Computed values

r²SCAN run on Sc2Dy2S5 (space group C2/m, no. 12) finished: formation enthalpy = -2.3 eV atom⁻¹
a learned potential, harmonic, on a structure that the potential relaxed and DFT didn't run on tolovkite (IrSbS) (space group P213), element: Sb finished: wavenumber of the lowest-lying q = 0 optical phonon computed with an ML potential (negative for an unstable mode) = 111 cm-1, ML-potential frequency of the top Gamma-point phonon excluding the LO shift = 366 cm-1, lowest cell-doubling zone-boundary phonon frequency (MLIP, imaginary modes shown as negative) = 74 cm-1, most negative phonon frequency (MLIP, 0 if no imaginary modes) = 0 cm-1, highest phonon frequency from a machine-learned interatomic potential = 367 cm-1, mean phonon frequency ⟨ω⟩ (MLIP) = 222 cm-1